Computed values

At the HSE06 level, Y2Sc2Sn2N [I4/mmm] shows a volume per atom of 22.1 Å³/atom.
At the rigid-ion Morse (force field) level, Ca3ZnO4 [Pm] shows a volume per atom of 15.5 Å³/atom.
At the SG4 level, TiW [P4/nmm] shows a volume per atom of 16.0 Å³/atom.
According to r2SCAN, Na2SiP2 [Ibam] has a volume per atom of 21.8 Å³/atom.
According to PBEsol, Nb4Mo [I4/m] has a volume per atom of 17.0 Å³/atom.
According to r2SCAN, NaGeP [P3m1] has a volume per atom of 21.6 Å³/atom.
According to PET-OMat-S (machine-learned potential), diniobium nitride (Nb2N) [R-3m] has a volume per atom of 14.0 Å³/atom.
At the r2SCAN+rVV10 level, GaPSiS [P3m1] shows a volume per atom of 21.2 Å³/atom.